Computed values

Formula, Space group, Case, Functional, Remark, Valence band maximum below the vacuum level [eV]
(100)-oriented ZnTiO3 surface, P-1, 9.9 Å film, TM, -, 6.42
pyrite-type PbO2, Pa-3, "(001) surface, 10.8 Å film", PBEsol+D3(BJ), -, 7.37
LiCN4H2O, P-1, "freestanding sheet, 1 layer", r2SCAN+D3(BJ), -, 5.95
(11-20)-oriented Y2AuCuSi2 surface, P-6m2, 4.2 Å film, r2SCAN+SOC, -, 4.11
(001)-oriented AmI2 surface, P2_1/c, 15.2 Å film, hybrid DFT (HSE06), -, 4.60
(11-20)-oriented GaAl4N2As3 surface, R3m, 3.7 Å film, HISS, "doubtful: the cells may differ in a second way, such as a distortion that only some of them made, so their differences needn't come from the stated change", 6.12
TlHfS2F, P21/m, "(010) surface, 7.3 Å film", DFT (r2SCAN), -, 6.13
Cr4SnS8, F-43m, "(001) surface, 10.0 Å film", HSEsol, doubtful: this k-mesh is coarse for a metal, 6.12
(11-20)-oriented AuCoS2 surface, P6_3/mmc, 8.3 Å film, hybrid DFT (HSE06), -, 6.20
WSTe, -, freestanding sheet, r2SCAN+D3(BJ), -, 5.11
Y2GeCl2, R-3m, "freestanding sheet, 3 layers", DFT (r2SCAN), -, 4.38
(110)-oriented BaSn2O3 surface, C2/c, 15.0 Å film, DFT (r2SCAN), -, 4.55